Formula  Space group  System  Theory  Remark  Result
hcp In  -  -  r²SCAN  without LO-TO splitting  highest optical phonon frequency at Γ 119 cm-1
orthorhombic LuNb₂ScSi₂  Pmma  -  HSE03  doubtful: it includes the strain energy of another functional's geometry  energy relative to the P4mm ordering 1.444 meV/atom
CdZn2BiSb  P-3m1  -1% biaxial strain in the (0001) plane  PBEsol  -  calculated bandgap energy 0.00 eV
hexagonal AlPtZr  P6̄2m  -  r²SCAN  doubtful: it relaxed to a cell whose proportions differ from the given one's by over 8%  formation energy per atom -1.15 eV/atom
orthorhombic AgCa₂LaSe₄  Cmmm  -  PET-OMAD-S (machine-learned potential)  without LO-TO splitting  highest optical phonon frequency at Γ 224 cm-1
triclinic C₄H₁₂P₁₀S₈  P1̄  under 1 GPa pressure  r²SCAN+D3(BJ)  -  cell volume per atom 15.3 Å3/atom
InAlS3  R3c  -  PBEsol  -  lattice constant a 6.297 Å; lattice parameter c 16.81 Å; density ρ 4.106 g cm⁻³; average nearest-neighbor distance 2.420 Å; minimum first-shell distance around Al 2.393 Å; distance from aluminum to the furthest atom in its first coordination sphere 2.478 Å
rhombohedral PPt  R3̄m  -4.5% biaxial strain in (0001), no Poisson relaxation  LDA  -  calculated bandgap energy 0.00 eV